Simulation summary

Formula, Symmetry, Case, Method, Remark, Result
BeZnSe2, Pmn21, electron transport, r2SCAN + spin-orbit coupling, -, maximum power factor divided by relaxation time at room temperature 24 ×10¹⁰ W/(m K² s); maximum power factor divided by relaxation time at 600 K 65 ×10¹⁰ W/(m K² s); maximum power factor divided by relaxation time at 900 K 110 ×10¹⁰ W/(m K² s)
Ni2SrO4, P21/m, T = 600 K, r2SCAN+U, -, κL ∥ a (within one 100 nm grain) 3.7 W/(m·K); intragranular κ_lat along the b axis (grain size 100 nm) 1.6 W/(m·K); lattice contribution to the thermal conductivity along c within one grain of size 100 nm 2.4 W/(m·K)
HfInCuTe3, Cmcm, -, r2SCAN+rVV10, "has imaginary modes; may be too low, without LO-TO splitting", highest phonon frequency ω_max 185 1/cm
Pr2Te4O11, C2/c, T = 600 K, r2SCAN, -, ω at 50% κph accumulation (100 nm grains) 43 1/cm; ω at 90% κph accumulation (100 nm grains) 221 1/cm